According to PET-OMat-S (machine-learned potential), intermetallic VAu$_{3}$ (space group Pm-3m) (lattice parameters set to VRh$_{3}$ values) has a bulk modulus of 477 GPa.
According to HSE12s, Cs$_{2}$CdAsH (space group P2$_{1}$/m) has a strong-absorption edge at α = 10 × 10⁴ cm⁻¹ of 2.314 eV, a power reflection coefficient at 589 nm of 24.66 %, a RI at 589 nm of 2.973, an extinction coefficient at 589 nm of 0.035, a RI at 193 nm of 1.667 and an extinction coefficient at 193 nm of 1.251.
At the DFT-PBEsol level, Zr$_{4}$C$_{2}$NO (space group R-3m) shows a mean density of states in a window of roughly ±0.2 eV centred on E$_{F}$ of 0.328 states/eV per atom.
According to vdW-DF2, NaLi$_{3}$Au$_{4}$Br$_{8}$ (sodium lithium gold bromide) (space group R-3m) (+2.4% biaxial strain parallel to (0001)) has a volume of 31.6 Å^3/atom.
At the WC level, Hf4GaGeB2 (space group P-6m2) shows a mean density of states in a window of roughly ±0.2 eV centred on E$_{F}$ of 0.511 states/eV per atom.
At the HSE06@PBE level, BaAl$_{2}$ZrO$_{6}$ (barium aluminum zirconium oxide) (space group I-42m) shows a calculated minimum direct band gap of 4.750 eV.
At the MACE-MPA-0 (machine-learned potential) level, IrCr$_{2}$PO$_{8}$ (space group Cmmm) shows a Hill-averaged shear modulus G$_{H}$ of 114.0 GPa, an E$_{Hill}$ of 291.2 GPa, a Voigt-Reuss-Hill Poisson ratio ν$_{VRH}$ of 0.277, a speed of sound (longitudinal, polycrystalline) of 7.600 km/s, a transverse acoustic velocity v$_{T}$ in polycrystalline form of 4.220 km/s and a Debye temperature from elastic constants of 653.0 K.
At the MACE-MPA-0 (machine-learned potential) level, B19 TiPd (space group Pmma) (+1% uniaxial strain along [001], other dimensions held) shows a ΔE vs. the undeformed cell of 1.088 meV/atom and a stress along the uniaxial loading direction (positive for tension) of 2.209 GPa.
At the DFT-HSE06 level, SrSbAsO$_{6}$ (space group P-31c) shows a median optical transition energy E$_{med}$ of 11.97 eV.
According to DFT-r2SCAN, intermetallic FeTa$_{2}$Ga$_{2}$ (space group P4/mbm) has a volume of 15.5 Å^3/atom.
According to TPSSh, ZnCd$_{4}$Se$_{5}$ (zinc cadmium selenide) (space group I-4) has a calculated bandgap energy of 1.51 eV.
According to HISS, intermetallic Ta$_{2}$CrOs (space group P4/mmm) has a calculated bandgap energy of 0.00 eV.
At the DFT-r2SCAN level, La4Ni6Au2SiGe7 (space group I-42m) shows a ΔE$_{f}$ of -0.70 eV atom⁻¹.
At the rMS-RPBEl level, intermetallic PtNi$_{4}$Al$_{5}$ (space group P4/m) (-1% biaxial strain parallel to (001)) shows a mean density of states in a window of roughly ±0.2 eV centred on E$_{F}$ of 0.402 states/eV per atom.
At the PBEsol+SOC level, Pt$_{2}$Pd$_{3}$Si$_{4}$ (platinum palladium silicide) (space group P3m1) shows a mean density of states in a window of roughly ±0.2 eV centred on E$_{F}$ of 0.404 states/eV per atom.
At the PET-MAD-S 1.6 (machine-learned potential) level, intermetallic AlTiPt$_{6}$ (space group P4/mmm) shows a ΔE$_{f}$ of -0.85 eV atom⁻¹.